DFT results

[r²SCAN] TaNbC2 (No. 160), neutral Nb vacancy (V_Nb), 28-atom supercell, elemental reference states: energy of formation = 6.12 eV
[GGA-PBEsol] BeZnSn2As4 (I-4), (100) surface, 14.3 Å film: E_vac − E_CBM = 3.98 eV
[HISS] Ba3Ga2 (No. 127): electronic density of states near the Fermi level (within about 0.4 eV) = 0.911 states/eV per atom
[PET-OMAD-S (machine-learned potential)] MgRu6As4 (P-6m2), neutral Mg-on-Ru antisite (4-fold site), 33-atom cell, from the pure elements: energy of formation = -0.07 eV
[MACE-MPA-0 (machine-learned potential)] Ge2Si (C2221), Bi substituting for Ge (site 2 of 3), 1 in 32: substitution energy E_sub = 0.51 eV
[B1WC] CaAgRhH6 (No. 216), substitutional Mn on the Rh site (Mn_Rh), sublattice concentration 1/4: calculated HOMO-LUMO gap = 2.076 eV, total spin magnetic moment of the cell = 2 μB, largest local spin magnetic moment μ_spin = 2.062 μB
[GGA-PBEsol] Ru7Rh5 (No. 156), substitutional Fe on the Rh site (Fe_Rh) (site 4 of 5), 20% Fe substitution: electronic density of states near the Fermi level (within about 0.4 eV) = 1.019 states/eV per atom, spin polarization near the Fermi level = 1.98 %, total spin magnetic moment of the cell = 1.385 μB, largest local spin magnetic moment μ_spin = 1.717 μB
[r²SCAN] Al2B3As3Sb2 (No. 5), substitutional Ga on the Al site (Ga_Al) (site 2 of 2), sublattice concentration 1/10: electronic density of states near the Fermi level (within about 0.4 eV) = 0.071 states/eV per atom